compound  case  functional  remark  result
am-InGaZnO₄  O atom (bonded to 1 Ga and 2 Zn; 2.62 Å from the defect) at an O vacancy holding one H (charge +1; as H on metal; the missing O was bonded to 1 In, 1 Ga and 2 Zn; nearest metals Zn at 2.1 Å, Ga at 2.1 Å, In at 2.1 Å, Zn at 2.3 Å and Zn at 3.3 Å)  HSE06 on r²SCAN geometries  such values missed their lab check; a learned potential made the glass  quadrupole coupling C_Q of ¹⁷O 4.63 MHz
amorphous In-Ga-Zn oxide (In:Ga:Zn = 5:1:6)  O atom (neighbours Zn at 1.93 Å (which has 3 O), Zn at 2.03 Å (4 O), In at 2.06 Å (4 O), Zn at 2.15 Å (4 O); 2.59 Å from the defect) at interstitial H (charge -1; as H on metal; nearest metals Zn at 1.7 Å, Zn at 1.7 Å, Zn at 1.8 Å, In at 2.9 Å and Zn at 3.3 Å)  HSE06 on r²SCAN geometries  such values missed their lab check; a learned potential made the glass; usually not the lowest form at this charge; includes a lasting rearrangement of the glass  quadrupole coupling C_Q of ¹⁷O -2.46 MHz; field-gradient asymmetry η 0.62
amorphous 2:2:1 indium-gallium-zinc oxide  O atom (bonded to 3 In and 1 Zn; 3.79 Å from the defect) at interstitial H (charge +1; as a hydroxyl; nearest metals In at 2.4 Å, In at 2.6 Å, Ga at 2.7 Å, In at 3.1 Å and In at 3.3 Å)  HSE06 on r²SCAN geometries  such values missed their lab check; a learned potential made the glass; includes a lasting rearrangement of the glass  quadrupole coupling C_Q of ¹⁷O -1.87 MHz
amorphous 3:1:1 indium-gallium-zinc oxide  O atom (bonded to 3 In; 2.97 Å from the defect) at an O vacancy holding two H (charge 0; as two H on metals; the missing O was bonded to 3 In and 1 Ga; nearest metals Ga at 1.8 Å, In at 2.3 Å, In at 2.7 Å, In at 2.7 Å and In at 3.4 Å)  HSE06 on r²SCAN geometries  such values missed their lab check; a learned potential made the glass  quadrupole coupling C_Q of ¹⁷O 5.06 MHz
amorphous 2:1:2 indium-gallium-zinc oxide  O atom (bonded to 4 In; 3.45 Å from the defect) at an O vacancy (charge 0; the missing O was bonded to 1 In, 1 Ga and 2 Zn; nearest metals Zn at 1.5 Å, Ga at 1.7 Å, In at 1.9 Å, Zn at 2.6 Å and Zn at 3.6 Å)  r²SCAN  such values missed their lab check; a learned potential made the glass  quadrupole coupling C_Q of ¹⁷O -2.49 MHz; field-gradient asymmetry η 0.72
amorphous 4:2:3 indium-gallium-zinc oxide  O atom (bonded to 2 In, 1 Ga and 1 Zn; 3.61 Å from the defect) at an O vacancy holding one H (charge +1; as H on metal; the missing O was bonded to 1 In, 1 Ga and 2 Zn; nearest metals Zn at 1.8 Å, Zn at 2.1 Å, In at 2.5 Å, Ga at 2.9 Å and Zn at 3.4 Å)  HSE06 on r²SCAN geometries  such values missed their lab check; a learned potential made the glass  quadrupole coupling C_Q of ¹⁷O -2.67 MHz
amorphous 1:3:2 indium-gallium-zinc oxide  O atom (bonded to 1 In, 2 Ga and 1 Zn; 2.60 Å from the defect) at an O vacancy (charge +2; the missing O was bonded to 1 In, 1 Ga and 1 Zn; nearest metals Zn at 1.7 Å, Ga at 2.0 Å, In at 2.3 Å, Ga at 2.6 Å and Ga at 2.8 Å)  HSE06 on r²SCAN geometries  such values missed their lab check; a learned potential made the glass  quadrupole coupling C_Q of ¹⁷O 5.09 MHz
amorphous In-Ga-Zn oxide (In:Ga:Zn = 3:1:2)  O atom (bonded to 3 In and 1 Zn; 3.05 Å from the defect) at interstitial H (charge -1; as H on metal; nearest metals Zn at 1.7 Å, In at 1.9 Å, Ga at 2.4 Å, Zn at 3.2 Å and In at 3.3 Å)  HSE06 on r²SCAN geometries  such values missed their lab check; a learned potential made the glass; usually not the lowest form at this charge  quadrupole coupling C_Q of ¹⁷O -1.98 MHz